Calculated properties

an N dangling bond (back-bonded to two Si atoms) with added H near the Si₄O₅N₂/Si(001) interface (3.7 Å into the amorphous Si4O5N2 from interface 2) was studied in hybrid DFT (HSE06) (remark: one site in one model; a lower structure may be missing; not checked against measurements), where its binding energy (positive if bound) relative to interstitial H 4.3 Å into the amorphous Si4O5N2 (Fermi level at the VBM of Si) equals 3.52 eV, its binding energy (positive if bound) relative to interstitial H 4.3 Å into the amorphous Si4O5N2 (Fermi level at mid-gap of Si) equals 3.52 eV and its binding energy (positive if bound) relative to interstitial H 4.3 Å into the amorphous Si4O5N2 (Fermi level at the CBM of Si) equals 2.46 eV.

Within ωB97M-V//ωB97X-D3(BJ), the gas-phase oxidative addition of N₂H₄ to RhCl(PF₃)₂ to form Rh(NH₂)₂Cl(PF₃)₂ (remark: this method missed its lab check on activation energies; a structure keeps a stray imaginary mode) is found to have an activation enthalpy at 298 K (from separated reactants, triplet path) of 149.5 kJ/mol.

Within DFT (r2SCAN), an interstitial O2 molecule in amorphous Ga-Zn oxide (Ga:Zn = 1:2) (charge -1, as a superoxide ion, with O bonded to Zn at 2.11 Å, Zn at 2.33 Å, and O bonded to Zn at 2.15 Å) (remark: a learned potential made the glass) is found to have a O-O bond length of 1.325 Å, a highest harmonic wavenumber of the defect's atoms, with the host held of 1181 cm-1 and a mean Bader charge of that O of -0.39 e.

The vacancy Frank partial in BN [F4̄3m] (Burgers vector 1/3⟨111⟩, line along ⟨110⟩, fault plane (111), lowest core structure found, dipole array with cores 12 Å apart) was studied in dielectric-dependent r²SCAN hybrid on r²SCAN geometries (remark: the same calculation in HSE06 missed its lab check; the cell has little or no gap, so it may not be converged; an electronic state is unsure; bands overlap or are partly filled), where its highest filled level above the bulk valence band (over both cores, with a bulk gap of 6.68 eV) equals 1.28 eV and its lowest empty level above the bulk valence band (over both cores, with a bulk gap of 6.68 eV) equals 2.10 eV.

The reaction O-H* + CoCp2 → O-Co(C5H5)* + CpH (CoCp2 = bis(cyclopentadienyl)cobalt) at a full inhibitor layer of (dimethylamino)trimethylsilane (bound by SiMe3(NMe2) + H* → SiC3H9* + C2H7N; 2.8 per nm²) on amorphous SiO2 with 4.1 OH per nm² (1.45 nm² cell, gas at 10 Pa) was studied in transition-state theory on r²SCAN+rVV10 (remark: not checked against measurements; a higher saddle may lie on the way; a spectator ligand has slipped on or left its metal; from a constrained structure, not a true saddle; one patch of a glass that a learned potential made; the slab has a lower form; with estimated vibrations), where its log10 of the net rate per site in s⁻¹, ignoring competing reactions (150 °C) equals -29.6, its log10 of the net rate per site in s⁻¹, ignoring competing reactions (250 °C) equals -24.1 and its log10 of the net rate per site in s⁻¹, ignoring competing reactions (350 °C) equals -20.4.

aqueous [Ru(C8H5O4)(OH)(H2O)4]⁺ (octahedral, doublet, ligand bound by 1 carboxyl O, protonated at carboxyl O; ligand, in any protonation state: phthalate) was studied in B3LYP-D4/C-PCM with no outer waters, where its O-H bond length of the most positive H equals 0.973 Å, its zero-point energy equals 619.8 kJ/mol and its coordination number of Ru equals 6.

Within ωB97M-V/C-PCM//B3LYP-D4, hydrolytic cleavage of the germanium–oxygen bond of the GeO₂ model compound Ge(OH)₃-OGe(OH)₃ by H₃O⁺ in aqueous acid (3 further explicit waters, etchant at 1 mol/L, associative path) (remark: this method missed its lab check; in ωB97M-V/SMD it lies below a neighboring minimum, so is no barrier from that side; probably too high, as the hydronium must stay beside the bond) is found to have a Gibbs energy of the first transition state relative to the separated reactants (Ge-O forms, 25 °C) of 43.8 kJ/mol and a Gibbs energy of the second transition state relative to the separated reactants (H transfer, 25 °C) of 46.9 kJ/mol.

Within r²SCAN+rVV10, the bcc W(110) / one sheet of h-BN / bcc W(110) junction (listed from the bottom up, matched at 7:9:7 surface cells, strained by up to 1.6%, each crystal's close-packed rows turned from the last one's by 6° then 6°, taking the sheet's zigzag rows) (remark: an idealized interface; a layer is distorted or partly rebuilt) is found to have an interlayer spacing (between the h-BN and the upper W) of 2.75 Å, a shortest B-W distance (between the h-BN and the upper W) of 2.48 Å and a shortest N-W distance (between the h-BN and the upper W) of 2.18 Å.

Within one-shot HSE06 on r²SCAN+rVV10 orbitals and geometries, a Pca2_1 Hf₀.₅Zr₀.₅O₂ (001) slab in vacuum (6 cation layers) (polar axis c, Hf and Zr in alternate planes, with 2 H2O taken up on each face per 26 Å² cell, faces named by its polarization as cut) (remark: the same calculation in r2SCAN+rVV10 missed its lab check; the film left that phase as it relaxed, and what it became depends on the search; rough, as the bare film leaves this phase) is found to have an energy change from the bare film (per H2O taken up, negative if favorable) of -1.270 eV.

An Al atom occupying a Si lattice site (Al_Si) in beta-Si₃N₄ (in its lowest form at each charge) was studied in DFT (r2SCAN) (remark: not checked against measurements), where its relaxation volume (charge -1, Fermi level at the valence band top) equals 4.7 Å³, its relaxation volume (charge -1, Fermi level at the conduction band bottom) equals 2.4 Å³, its slope of the formation energy with tensile biaxial strain in the (001) plane (charge -1, Fermi level at the valence band top) equals -99 meV/%, its slope of the formation energy with tensile strain under uniaxial stress along [100] (charge -1, Fermi level at the valence band top, minimum over orientations) equals -43 meV/% and its slope of the formation energy with tensile strain under uniaxial stress along [100] (charge -1, Fermi level at the valence band top, maximum over orientations) equals -13 meV/%.

Within ωB97M-V//ωB97X-D3(BJ), the MoO₂⁻ + Br dissociation channel of isolated MoO₂Br⁻ (remark: not checked against measurements; a ground state's spin is unsure) is found to have a dissociation energy at 0 K of 4.40 eV.

Within r²SCAN + T-matrix and Boltzmann transport, a Na atom occupying a Ga lattice site (Na_Ga) in GaAs (charge -2, no free-carrier scattering, 1e20 defects/cm³, 300 K, relaxation-time approximation) (remark: this method missed its lab check on dopants that give free carriers; the defect's scattering is probably a little low) is found to have a phonon frequency (below which 50% of the heat is carried) of 2.1 THz and a phonon mean free path (below which 50% of the heat is carried) of 84 nm.

Within DFT (PBEsol), amorphous Rh35Al65 (melt-quenched) (remark: a learned potential made the glass) is found to have a density of states at the Fermi level of 0.31 states/(eV atom).

one Au atom on free-standing pristine monolayer 1H-WSe2 (where it lands) was studied in r²SCAN+rVV10 (remark: this method missed its lab check), where its distance from the sheet's mid-plane equals 3.78 Å.

the CFClBr⁻ + I dissociation channel of isolated CFClBrI⁻ was studied in ωB97M-V//ωB97X-D3(BJ) (remark: not checked against measurements), where its dissociation energy at 0 K equals 1.22 eV.

Within r²SCAN+rVV10, polar orthorhombic (Pca21) HfO2 with Lu on 6.25% of the cation sites and Nb on 6.25% of the cation sites (stress-free, one quasi-random Hf28Lu2Nb2O64 cell) (remark: not checked against measurements) is found to have a mean optical permittivity of 4.82.

Within DFT (r2SCAN), an In atom (bonded to 6 O at 2.05 to 2.56 Å) in amorphous InGaZnO4 of low density (5.24 g/cm³) (defect-free, quenched sample 5) (remark: such values missed their lab check, which had only other elements; a learned potential made the glass) is found to have a quadrupole coupling C_Q of ¹¹⁵In of -250 MHz and a field-gradient asymmetry η of 0.52.

Within r²SCAN+rVV10//rev-vdW-DF2, the formation of SiCl₂N(C(CH₃)(NCH(CH₃)₂))(CH(CH₃)₂)* and Cl* from SiCl₃N(C(CH₃)(NCH(CH₃)₂))(CH(CH₃)₂)* on the NiSi(111) surface terminated by Ni and Si atoms (remark: not checked against measurements; a lower, chelated state may have been missed) is found to have a reaction energy (each species adsorbed separately) of -1.78 eV.

Within ωB97M-V//r²SCAN+rVV10, the reaction SiH4(g) → SiH3* + H* (dissociative adsorption; SiH3 goes to the C atom and H to the Si atom) at an atom of a step's edge and a top atom bonded to it (bare C and bare Si) on otherwise hydrogen-covered (0001) face of 4H-SiC with bilayer steps (2.62 nm² cell) (remark: r2SCAN+rVV10 missed its lab check on barriers) is found to have an activation barrier (from the adsorbed state) of 0.18 eV, a transition-state energy (relative to the separated reactants) of -0.31 eV and a reverse barrier of 2.49 eV.

Within harmonic transition-state theory on r²SCAN+rVV10//rev-vdW-DF2, the reaction CH3CCH2* → CH2CCH2* + H* on Al-terminated θ-CuAl2(001) (remark: the same calculation in rev-vdW-DF2 missed its lab check on barriers) is found to have a log10 of the forward rate constant in s⁻¹ (200 °C) of -2.1, a log10 of the forward rate constant in s⁻¹ (300 °C) of 0.6, a log10 of the forward rate constant in s⁻¹ (400 °C) of 2.4 and a log10 of the backward rate constant in s⁻¹ (300 °C, per site at unit coverages) of 3.6.

A Zn atom (bonded to 4 O; 3.70 Å from the defect) at interstitial H (charge -1; as a hydroxyl; nearest metals Zn at 2.3 Å, In at 2.6 Å, Ga at 2.7 Å, In at 2.8 Å and Ga at 2.8 Å) in a-InGaZnO (In:Ga:Zn = 1:1:4) was studied in DFT (r2SCAN) (remark: such values missed their lab check; a learned potential made the glass; it may ionize in a larger cell; metals trap two of the electrons, and in HSE06 such forms are almost never as stable as charge +1), where its quadrupole coupling C_Q of ⁶⁷Zn equals 20.1 MHz and its field-gradient asymmetry η equals 0.57.

A surface O atom (bonded to H and 2 Zr; 0.1 Å above the adsorbate-free surface's top heavy atom) beside reacted HCl (split into Cl (on Zr) and H (on O)) on bare monoclinic ZrO2(-111) (coverage 0.75 per nm²) was studied in r²SCAN+rVV10 (remark: other products may be lower), where its bond length O-H equals 0.96 Å, its shortest bond length O-Zr equals 2.17 Å and its longest bond length O-Zr equals 2.18 Å.

Within ωB97M-V without VV10//ωB97X-D3(BJ), gaseous SiH2(NiPr2) (name: (diisopropylamido)dihydridosilicon) is found to have a dipole moment of 1.88 D.

The reaction SiH4(g) + Cl* → H* + SiH3Cl(g) (exchange with a surface group; the two bonds swap partners) at a surface Si atom on Cl-covered Si(001)-2×1, strained by −3.0% in its plane (2.22 nm² cell) was studied in ωB97M-V//r²SCAN+rVV10 (remark: not checked against measurements), where its adsorption energy before reaction (negative if bound) equals -0.13 eV, its reaction energy (from the separated reactants to the separated products) equals -0.05 eV and its reaction energy (from the separated reactants to the adsorbed products, before desorption) equals 0.13 eV.

Within DFT (PBEsol), diffusion of Ta-site Ni via Ta vacancies in Ta [Im3̄m] (path: the lowest for long-range travel) (remark: this method missed its lab check) is found to have a migration barrier at a hydrostatic volume change of -1.5% of 1.442 eV, a migration barrier at a hydrostatic volume change of +1.5% of 1.347 eV, a migration barrier at -2% biaxial strain in the (110) plane in the most favourable orientation of 1.374 eV, a migration barrier at +2% biaxial strain in the (110) plane in the most favourable orientation of 1.269 eV, a migration barrier at -1% strain under uniaxial stress along [100] in the most favourable orientation of 1.407 eV and a migration barrier at +1% strain under uniaxial stress along [100] in the most favourable orientation of 1.393 eV.

Within transition-state theory on RPBE, Rh/Co(2 ML)/Rh(111) with the overlayer pseudomorphic, single adatom (remark: not checked against measurements; it's partly embedded in the top layer; the added element's arrangement is assumed; the prefactor is assumed, and may be tenfold off) is found to have a rate per path of exchange with a surface atom (25 °C) of 250 s⁻¹, a rate per path of exchange with a surface atom (100 °C) of 38000 s⁻¹, a rate per path of exchange with a surface atom (250 °C) of 1.3e+07 s⁻¹ and a rate per path of exchange with a surface atom (400 °C) of 3.5e+08 s⁻¹.

Within hybrid DFT (HSE06), a Mg atom occupying a Ga lattice site (Mg_Ga) in beta-Ga₂O₃ [C2/m] (on the Ga site with 6 O neighbours at a mean 2.00 Å, net spin 2 μB at charge +1 and 1 μB at charge 0, in a metastable form at charge 0) (remark: such energies were too low in their lab check) is found to have a vertical emission energy if radiative (electron capture at charge +1) of 2.66 eV.

the Σ65 (970)[001] symmetric tilt grain boundary in bcc Mo was studied in PBEsol + Landauer transport (remark: the same calculation in r2SCAN missed its lab check), where its specific resistance equals 0.530 fΩ m², its mean electron reflection probability equals 39.2 % and its Landauer conductance per area equals 0.7388 ×10¹⁵ S/m².

Within RPBE//r²SCAN+rVV10, the etch step (*Si)2GeF2 + F(g) → (*Si)GeF3 + *Si• (F• breaking the Ge-Si back bond, from the Ge side; once the site has reacted with 1 F2) on Si₀.₅Ge₀.₅(100) (2×1) reconstruction with one F on each atom of the dimers (at a site where one Ge atom starts bonded to F at 1.72, F at 1.77, Si at 2.39, Si at 2.40 Å, 1.22 nm² cell) (remark: r2SCAN+rVV10 missed its lab check on barriers; a barrierless path may exist; a lower path may exist; one random arrangement of the alloy; semilocal DFT tends to lower or remove radicals' barriers; the etchant has already bound at the start; the path was followed in a higher electronic state; the saddle covers only part of the step; the saddle may be that of another motion) is found to have a reverse barrier of 0.50 eV.

AlBr₂I on the γ-TiAl(110) surface terminated by Al was studied in rev-vdW-DF2, where its zero-point energy change on adsorption equals 0 eV, its net Bader charge on the adsorbate equals -1.28 e, its work function change on adsorption (one adsorbate per 1.37 nm²) equals 0.43 eV and its highest harmonic wavenumber of the adsorbate equals 292 cm-1.

Within CCSD(T)//ωB97X-D3(BJ), the gas-phase dissociative ionization e⁻ + CH2FCHF2 → CHF2CH2 + F⁺ + 2 e⁻ (parent molecule: 1,1,2-trifluoroethane) is found to have a thermochemical threshold energy at 0 K of 22.05 eV.

Within PBEsol + Boltzmann transport with a constant relaxation time, TiRuGe [Ima2] (r2SCAN structure, axes c < a < b) (remark: the same calculation in r2SCAN missed its lab check on Hall coefficients for a constant mean free path; so anisotropic that a polycrystal's value can lie far from the mean) is found to have an ordinary weak-field Hall coefficient at 295 K (negative if electron-like) (field along a) of -8.20 ×10⁻¹⁰ m³/C, an ordinary weak-field Hall coefficient at 295 K (negative if electron-like) (field along b) of 8.99 ×10⁻¹⁰ m³/C, an ordinary weak-field Hall coefficient at 295 K (negative if electron-like) (field along c) of -6.81 ×10⁻¹⁰ m³/C and an ordinary weak-field Hall coefficient at 295 K (negative if electron-like) (averaged over directions) of -2.01 ×10⁻¹⁰ m³/C.